## TaSiAs (P4/nmm)
DFT-PBEsol results
C33: 353.6 GPa
C44: 98.39 GPa
Poisson's ratio (Hill): 0.239
longitudinal wave velocity of the polycrystalline aggregate: 5.694 km s⁻¹
speed of sound (shear waves, polycrystal): 3.336 km s⁻¹
Debye temperature from elastic wave velocities: 438.4 K

## ordered ZnSe0.25Te0.75 (#123)
DFT-HSE06 results
C33: 85.06 GPa
C44: 29.88 GPa
Poisson's ratio (Hill): 0.293
longitudinal wave velocity of the polycrystalline aggregate: 3.857 km s⁻¹
speed of sound (shear waves, polycrystal): 2.088 km s⁻¹
Debye temperature from elastic wave velocities: 245.4 K

## Ga2Ni2Ge (#164)
DFT-PBEsol results
C33: 267.8 GPa
C44: 66.79 GPa
direction-averaged Drude plasma frequency: 4.985 eV
free-carrier plasma energy in the ab plane: 5.523 eV
ħω_p,c: 3.680 eV
bulk resistivity × MFP, directional mean: 15.20 10⁻¹⁶ Ω m²

## Zn2MgO3 (#156)
DFT-PBEsol results
C33: 224.9 GPa
C44: 35.55 GPa
Poisson's ratio (Hill): 0.361
longitudinal wave velocity of the polycrystalline aggregate: 6.386 km s⁻¹
speed of sound (shear waves, polycrystal): 2.982 km s⁻¹
Debye temperature from elastic wave velocities: 438.4 K

## Nb5TaC3N3 (P3m1)
DFT-PBEsol results
C33: 641.3 GPa
C44: 125.8 GPa
Poisson's ratio (Hill): 0.282
longitudinal wave velocity of the polycrystalline aggregate: 7.682 km s⁻¹
speed of sound (shear waves, polycrystal): 4.232 km s⁻¹
Debye temperature from elastic wave velocities: 637.7 K

## TiSTe (#186)
rVV10 results
C33: 44.52 GPa
C44: 8.89 GPa
Poisson's ratio (Hill): 0.271

## In2Sr3O5Se (#123)
HSE12s results
C33: 105.1 GPa
C44: 19.41 GPa
Poisson's ratio (Hill): 0.346
longitudinal wave velocity of the polycrystalline aggregate: 4.820 km s⁻¹
speed of sound (shear waves, polycrystal): 2.341 km s⁻¹
Debye temperature from elastic wave velocities: 303.5 K

## MoNb4C2N3 (#187)
DFT-PBEsol results
C33: 823.9 GPa
C44: 208.1 GPa
Poisson's ratio (Hill): 0.247
longitudinal wave velocity of the polycrystalline aggregate: 8.527 km s⁻¹
speed of sound (shear waves, polycrystal): 4.944 km s⁻¹
Debye temperature from elastic wave velocities: 742.1 K

## ordered CdCu2S1.5Se1.5 (#156)
DFT-PBEsol results
C33: 125.9 GPa
C44: 12.55 GPa
Poisson's ratio (Hill): 0.420
longitudinal wave velocity of the polycrystalline aggregate: 4.025 km s⁻¹
speed of sound (shear waves, polycrystal): 1.495 km s⁻¹
Debye temperature from elastic wave velocities: 185.0 K

## Ru6ZrP4 (#187)
DFT-PBEsol results
C33: 407.7 GPa
C44: 91.95 GPa
Poisson's ratio (Hill): 0.321
longitudinal wave velocity of the polycrystalline aggregate: 6.766 km s⁻¹
speed of sound (shear waves, polycrystal): 3.476 km s⁻¹
Debye temperature from elastic wave velocities: 487.3 K

## SrSiAs2 (#122)
DFT-PBEsol results
C33: 46.80 GPa
C44: 18.03 GPa
Poisson's ratio (Hill): 0.318
longitudinal wave velocity of the polycrystalline aggregate: 4.132 km s⁻¹
speed of sound (shear waves, polycrystal): 2.134 km s⁻¹
Debye temperature from elastic wave velocities: 244.4 K

## ScCaSb (#129)
DFT-PBEsol results
C33: 100.7 GPa
C44: 30.16 GPa
direction-averaged Drude plasma frequency: 2.127 eV
free-carrier plasma energy in the ab plane: 2.169 eV
ħω_p,c: 2.041 eV
bulk resistivity × MFP, directional mean: 23.62 10⁻¹⁶ Ω m²

## PtCaGeSi2 (#107)
DFT-PBEsol results
C33: 175.6 GPa
C44: 44.64 GPa
Poisson's ratio (Hill): 0.331
longitudinal wave velocity of the polycrystalline aggregate: 4.860 km s⁻¹
speed of sound (shear waves, polycrystal): 2.442 km s⁻¹
Debye temperature from elastic wave velocities: 310.4 K

## Ga2InBSb4 (#160)
DFT-PBEsol results
C33: 120.1 GPa
C44: 27.27 GPa
Poisson's ratio (Hill): 0.275
empirical Vickers hardness estimate: 4.393 GPa
longitudinal wave velocity of the polycrystalline aggregate: 4.042 km s⁻¹
speed of sound (shear waves, polycrystal): 2.252 km s⁻¹

## Sc2CF2 (#164)
rVV10 results
C33: 57.73 GPa
C44: 64.98 GPa
Poisson's ratio (Hill): 0.208

## La2AsO2 (#139)
DFT-r2SCAN results
C33: 111.7 GPa
C44: 15.18 GPa
Poisson's ratio (Hill): 0.320
longitudinal wave velocity of the polycrystalline aggregate: 4.223 km s⁻¹
speed of sound (shear waves, polycrystal): 2.174 km s⁻¹
Debye temperature from elastic wave velocities: 260.7 K

## Cu3PtTa2 (#166)
DFT-PBEsol results
C33: 351.2 GPa
C44: 113.7 GPa
Poisson's ratio (Hill): 0.334
longitudinal wave velocity of the polycrystalline aggregate: 4.780 km s⁻¹
speed of sound (shear waves, polycrystal): 2.389 km s⁻¹
Debye temperature from elastic wave velocities: 331.5 K

## In2Ba2O5 (#123)
DFT-PBEsol results
C33: 128.9 GPa
C44: 36.92 GPa
Poisson's ratio (Hill): 0.374

## InAl3AsBi3 (#160)
DFT-PBEsol results
C33: 86.98 GPa
C44: 19.08 GPa
Poisson's ratio (Hill): 0.302
longitudinal wave velocity of the polycrystalline aggregate: 3.473 km s⁻¹
speed of sound (shear waves, polycrystal): 1.850 km s⁻¹
Debye temperature from elastic wave velocities: 196.1 K

## Ti3S3Se2Te (#146)
rVV10 results
C33: 42.52 GPa
C44: 10.78 GPa
Poisson's ratio (Hill): 0.247

## PbPtLi2Sr (#107)
DFT-PBEsol results
C33: 54.07 GPa
C44: 25.00 GPa
Poisson's ratio (Hill): 0.280
longitudinal wave velocity of the polycrystalline aggregate: 2.936 km s⁻¹
speed of sound (shear waves, polycrystal): 1.623 km s⁻¹
Debye temperature from elastic wave velocities: 190.8 K

## ordered Mg0.5Zn0.5Zr (#123)
DFT-HSE06 results
C33: 88.94 GPa
C44: 71.23 GPa
Poisson's ratio (Hill): 0.364
longitudinal wave velocity of the polycrystalline aggregate: 4.589 km s⁻¹
speed of sound (shear waves, polycrystal): 2.124 km s⁻¹
Debye temperature from elastic wave velocities: 262.2 K

## SnPtS3Te (P3m1)
HSE06+D3(BJ) results
C33: 35.10 GPa
C44: 22.27 GPa
Poisson's ratio (Hill): 0.257

## Cr6S (#162)
DFT-PBEsol results
C33: 243.0 GPa
C44: 85.86 GPa
Poisson's ratio (Hill): 0.366
longitudinal wave velocity of the polycrystalline aggregate: 6.644 km s⁻¹
speed of sound (shear waves, polycrystal): 3.054 km s⁻¹
Debye temperature from elastic wave velocities: 448.1 K

## Sc2YS3 (#164)
DFT-PBEsol results
C33: 149.2 GPa
C44: 89.71 GPa
Poisson's ratio (Hill): 0.279
longitudinal wave velocity of the polycrystalline aggregate: 6.574 km s⁻¹
speed of sound (shear waves, polycrystal): 3.638 km s⁻¹
Debye temperature from elastic wave velocities: 459.4 K

## EuGe2-type CaSi2 (#164)
DFT-r2SCAN results
C33: 77.82 GPa
C44: 44.01 GPa
maximum zone-centre phonon frequency ω_max of the modelled cell: 439.2 cm⁻¹
Poisson's ratio (Hill): 0.248
longitudinal wave velocity of the polycrystalline aggregate: 6.899 km s⁻¹
speed of sound (shear waves, polycrystal): 3.995 km s⁻¹

## CoRhTa (#194)
DFT-PBEsol results
C33: 474.5 GPa
C44: 67.78 GPa
Poisson's ratio (Hill): 0.338
longitudinal wave velocity of the polycrystalline aggregate: 5.363 km s⁻¹
speed of sound (shear waves, polycrystal): 2.654 km s⁻¹
Debye temperature from elastic wave velocities: 372.6 K

## Ga2AlPN2 (P3m1)
DFT-PBEsol results
C33: 293.9 GPa
C44: 57.42 GPa
Poisson's ratio (Hill): 0.289
empirical Vickers hardness estimate: 9.559 GPa
longitudinal wave velocity of the polycrystalline aggregate: 6.901 km s⁻¹
speed of sound (shear waves, polycrystal): 3.757 km s⁻¹

## Nb2ZnB6 (#191)
DFT-HSE06 results
C33: 467.2 GPa
C44: 174.3 GPa
Poisson's ratio (Hill): 0.202
longitudinal wave velocity of the polycrystalline aggregate: 9.070 km s⁻¹
speed of sound (shear waves, polycrystal): 5.543 km s⁻¹
Debye temperature from elastic wave velocities: 874.4 K

## InCdRbF6 (#149)
DFT-PBEsol results
C33: 24.20 GPa
C44: 11.06 GPa
Poisson's ratio (Hill): 0.327
longitudinal wave velocity of the polycrystalline aggregate: 3.192 km s⁻¹
speed of sound (shear waves, polycrystal): 1.619 km s⁻¹
Debye temperature from elastic wave velocities: 201.7 K

## GaTi6N (#148)
DFT-PBEsol results
C33: 258.9 GPa
C44: 57.62 GPa
Poisson's ratio (Hill): 0.302
longitudinal wave velocity of the polycrystalline aggregate: 6.529 km s⁻¹
speed of sound (shear waves, polycrystal): 3.475 km s⁻¹
Debye temperature from elastic wave velocities: 471.0 K

## Mg2PtSrSi (#107)
DFT-PBEsol results
C33: 107.6 GPa
C44: 27.54 GPa
direction-averaged Drude plasma frequency: 4.525 eV
free-carrier plasma energy in the ab plane: 3.487 eV
ħω_p,c: 6.091 eV
bulk resistivity × MFP, directional mean: 17.07 10⁻¹⁶ Ω m²